Within HSE06 on r²SCAN+rVV10 geometries, Ca-substituted polar orthorhombic Hf₀.₅Zr₀.₅O₂ with Ca on 3.12% of cation sites and 1.56% of the O sites vacant to compensate it (+1% biaxially strained (001) film, disorder represented by a single Zr₁₆Hf₁₅CaO₆₃ SQS, concerted polarization flip via Pbcm as the oxygens pass between cations from one side of their plane to the other) is found to have a calculated band gap (at the transition state) of 4.77 eV.

O interstitial in amorphous In-Ga-Zn-O (In:Ga:Zn = 3:1:2) (where the defect of charge 0 is a peroxide species, first O coordinated to Zn at 2.16 Å and In at 2.21 and 2.40 Å, second to In at 2.12 and 2.25 Å) was studied in r2SCAN meta-GGA (remark: a learned potential made the glass; not checked against measurements, and a related check on crystals missed; one site in one model; includes a lasting rearrangement of the glass), where its transition level above valence band (0/-2) equals 0.43 eV.

Within r²SCAN with semicore states, a Zn atom (bonded to 4 O at 1.96 to 2.03 Å) (the higher in coupling of 2 such) in amorphous Ga-Zn-O with Ga:Zn = 1:5 (non-defective cell, melt-quench realization 1) (remark: such values missed their lab check; a learned potential made the glass) is found to have a quadrupole coupling C_Q of ⁶⁷Zn of 44.9 MHz.

Within HSE06 hybrid DFT, interstitial C near the interfaces of SiO₂ on 4H-SiC(0001) and (000-1) (1.0 Å into the amorphous SiO2 from interface 1, the Si face, (0001), of 4H-SiC against SiO2, bonded to 1 H + 1 O + 1 Si at charge +2, bonded to 1 O + 3 Si at charge -2) (remark: one site in one model; the defect moves or rebonds away from this site) is found to have a net spin moment (charge state +1) of 1 μB, a length of the C atom's shortest bond, to H (charge state +1) of 1.096 Å, an intrinsic atomic orbital (IAO) charge of the C atom (charge state +1) of -0.31 e and a largest Hirshfeld spin of one atom, on C (charge state +1) of 0.45 μB.

a single Mo adatom on monolayer MoS2 under 1.5% of biaxial tension was studied in DFT (PBEsol) (remark: the same calculation in r2SCAN+rVV10 missed its lab check on barriers; the adatom is metastable, as it's lower once it enters or rearranges the surface; assumes that the spin changes freely along the path), where its hopping diffusion barrier in the easiest direction equals 0.873 eV.

Within r2SCAN meta-GGA, an O atom (bonded to 3 In and 1 Zn; 3.98 Å from the defect) at interstitial H (charge -1; as a hydroxyl; nearest metals Zn at 2.2 Å, In at 2.6 Å, Zn at 2.9 Å, In at 3.1 Å and In at 3.1 Å) in amorphous In-Zn-O with In:Zn = 2:1 (remark: such values missed their lab check; a learned potential made the glass; the structure isn't a minimum in HSE06; it may ionize in a larger cell; metals trap two of the electrons, and in HSE06 such forms are almost never as stable as charge +1; includes a lasting rearrangement of the glass; the sign means little, as η is near 1) is found to have a quadrupole coupling C_Q of ¹⁷O of 2.60 MHz and a field-gradient asymmetry η of 0.96.

MoOF4 adsorbed on a full inhibitor layer of (dimethylamino)trimethylsilane (bound by SiMe3(NMe2) → SiC5H14N* + ½ H2; 2.0 per nm²) on bare W(110) surface (A = 1.48 nm² per cell) was studied in optB88-vdW//r²SCAN+rVV10 (remark: not checked against measurements), where its molecular adsorption energy (negative if bound) equals -1.66 eV.

a β-Ga₂O₃ film (C2/m phase, (100) orientation, free-standing, 6 cation layers) (indexing cell: 12.2 × 3.0 × 5.8 Å, in-plane lattice: relaxed, reference area: as cut, surfaces: bare) was studied in r²SCAN+rVV10 (remark: not checked against measurements), where its effective coordination number in cation layer 1 (counted from the surface, mean of both faces) equals 4.5, its effective coordination number in cation layer 2 (counted from the surface, mean of both faces) equals 4.9 and its effective coordination number in cation layer 3 (counted from the surface, mean of both faces) equals 4.9.

Within rev-vdW-DF2, the reaction Rh(MeCp)(chd)* + O* → Rh(MeCp)* + cyclo[CH(O)CHCH2CH2CHCH]* on Rh(211) (chd: 1,3-cyclohexadiene) (remark: this method missed its lab check; the barrier may be too low, as DFT didn't follow the whole path; a lower minimum lies just before the saddle; DFT didn't follow the whole path) is found to have an activation barrier from the separately adsorbed reactants of 1.53 eV.

Within r2SCAN meta-GGA, Hf₀.₅Zr₀.₅O₂, tetragonal, S.G. P42/nmc, 3.12% of cation sites occupied by Si (σ = 0, single SQS configuration, Zr₁₆Hf₁₅SiO₆₄) (remark: the same calculation in r2SCAN+rVV10 missed its lab check; the tetragonal cell is distorted, and is tetragonal only on average; functionals disagree widely) is found to have a mean static permittivity (at fixed strain) of 34.5, a lowest principal static permittivity (at fixed strain) of 18.7, a middle principal static permittivity (at fixed strain) of 39.2 and a highest principal static permittivity (at fixed strain) of 45.6.

Pd₅AgP (No. 123) (r2SCAN-relaxed structure) was studied in DFT (PBEsol), where its product ρλ of resistivity and mean free path (constant mean free path, along a) equals 11.9 ×10⁻¹⁶ Ω m², its product ρλ of resistivity and mean free path (constant mean free path, along c) equals 13.4 ×10⁻¹⁶ Ω m² and its product ρλ of resistivity and mean free path (constant mean free path, from the conductivity's mean over directions) equals 12.4 ×10⁻¹⁶ Ω m².

SiF₂ on the 2×1 reconstructed Si(100) surface terminated by one Cl per dimer atom (molecularly adsorbed at 0.85 per nm²) was studied in ωB97M-V//r²SCAN+rVV10 (remark: not checked against measurements; at best metastable, as a reacted form is lower in r2SCAN+rVV10), where its adsorption energy (negative if bound) equals -0.21 eV.

gaseous Ta(NtBu)Br3 was studied in PBE0-D3(BJ), where its dipole moment equals 2.13 D, its HOMO energy equals -7.75 eV, its calculated HOMO-LUMO gap equals 5.52 eV, its zero-point energy equals 339.2 kJ/mol, its standard entropy at 298 K equals 509 J/(mol K) and its harmonic wavenumber of the strongest infrared band equals 1343 cm-1.

Within optB88-vdW//rev-vdW-DF2, the reaction Ru(Me-amd)(CO)2* → Ru(CO)2* + Me-amd* on Ru(10-15) (Me-amd: N,N'-dimethylacetamidinate) (remark: this method puts whole depositions too far uphill) is found to have a reaction energy (each species adsorbed separately) of -0.19 eV.

Within rev-vdW-DF2, HCl(ads) on Si-terminated t-MoSi₂(112) (F precoverage = 9.7 nm⁻²) (in-plane cell area 1.24 nm²) (remark: this method missed its lab check on clean surfaces; the surface itself rearranges; may include a further rebuilding of the surface) is found to have an adsorption energy (negative if bound) of -0.30 eV and a change in adsorption energy from the clean surface (positive if weaker) of -0.03 eV.

Within rev-vdW-DF2, an antiparallel bilayer of WS2 in AbA CbC stacking (stacking written from the bottom layer up, anion sites capitalized) (remark: not checked against measurements) is found to have a calculated band gap of 1.48 eV.

gaseous GaBrI (name: bromoiodogallium) was studied in ωB97X-D3(BJ), where its Hirshfeld charge on the Ga atom equals 0.32 e, its Hirshfeld charge on the Br atom equals -0.19 e, its Hirshfeld charge on the I atom equals -0.13 e, its Hirshfeld spin population on the Ga atom equals 0.61, its Hirshfeld spin population on the Br atom equals 0.16 and its Hirshfeld spin population on the I atom equals 0.23.

Within DFT-LDA, polar orthorhombic (Pca21) ZrO₂ with Ti on 6.25% of the cation sites ((111)-oriented film, ε = +1% (biaxial), one Zr₃₀Ti₂O₆₄ special quasirandom structure, monodomain, x1 along the long cell axis, x3 along P referenced to fluorite) (remark: not checked against measurements) is found to have an elastic constant C44 of 81 GPa, an elastic constant C55 of 74 GPa and an elastic constant C66 of 119 GPa.

Within r2SCAN meta-GGA, an In atom (bonded to 5 O and 1 H; to 6 O without the defect; 2.19 Å from the defect) at an O vacancy holding one H (charge -1; as H on metal; the missing O was bonded to 2 In and 1 Ga; nearest metals Ga at 1.8 Å, In at 2.2 Å, In at 2.5 Å, Ga at 3.2 Å and In at 3.5 Å) in low-density a-InGaZnO₄ model with ρ = 5.24 g·cm⁻³ (remark: not checked against measurements; a learned potential made the glass; metals trap two of the electrons, and in HSE06 such forms are almost never as stable as charge +1; includes a lasting rearrangement of the glass; without the cell's charged background, about 0.2 eV higher per unit of positive charge; with the core hole its sign may differ) is found to have an initial-state In 1s binding-energy shift (relative to its element's mean in the defect-free film) of 0.12 eV and an initial-state In 1s binding-energy shift (relative to the same atom without the defect) of 0.34 eV.

CaIr₂B₂ (No. 70) (r²SCAN geometry, a < b < c setting) was studied in DFT (PBEsol), where its ballistic conductance per area (across the (111) plane) equals 0.188 ×10¹⁵ S/m².

the surface step MoCl* + H* → Mo* + HCl* on a Mo(110) surface was studied in RPBE//rev-vdW-DF2 (remark: this method puts whole depositions too far uphill), where its reaction energy (each species adsorbed separately) equals 2.08 eV.

Within ωB97M-V//ωB97X-D3(BJ), the AsH₃-loss channel in gas-phase electron ionization of GaH₃(AsH₃) yielding 2 electrons and GaH₃⁺ as loosely associated fragments (remark: not checked against measurements) is found to have a thermochemical threshold energy at 0 K of 10.58 eV.

Within ωB97X-D3(BJ), the transition state of the gas-phase ligand exchange MoH2Cp2 + AlH3 → MoH3Cp + AlH2Cp (triplet pathway) is found to have a Mo-C distance (breaking bond) of 2.26 Å, a Mo-C Mayer bond order (breaking bond) of 1.33, a Al-H distance (breaking bond) of 1.79 Å, a Al-H Mayer bond order (breaking bond) of 0.39, a Mo-H distance (forming bond) of 1.76 Å and a Mo-H Mayer bond order (forming bond) of 0.57.

Within LAK + Boltzmann transport with a constant relaxation time, KCu₂Se₂ (No. 139) (r2SCAN-relaxed structure) (remark: the same calculation in r2SCAN missed its lab check on Hall coefficients for a constant mean free path; so anisotropic that a polycrystal's value can lie far from the mean) is found to have an ordinary weak-field Hall coefficient at 295 K (negative if electron-like) (field along a) of 6.39 ×10⁻¹⁰ m³/C, an ordinary weak-field Hall coefficient at 295 K (negative if electron-like) (field along c) of 3.23 ×10⁻¹⁰ m³/C and an ordinary weak-field Hall coefficient at 295 K (negative if electron-like) (averaged over directions) of 5.34 ×10⁻¹⁰ m³/C.